S at a Σ = 7 (0001) twist boundary in hcp Ru, solute concentration at the boundary of 1 atom/1.33 nm²
functional: RPBE
remark: the same calculation in r2SCAN missed its lab check
min E_seg vs. substitutional solute in bulk Ru (E_seg < 0: segregation favored): -1.36 eV